First-principles data

monoclinic Ba2Pb3O8 [C2/m]; DFT (r2SCAN); density: 7.37 g/cm³; energy above competing phases: 2 meV/atom; cohesive energy: 4.40 eV/atom
tetragonal Sc2Ti2MoIn [P4/mmm]; DFT-PBEsol; density: 5.79 g/cm³; energy above competing phases: 80 meV/atom; states at Fermi level: 1.40 per eV per atom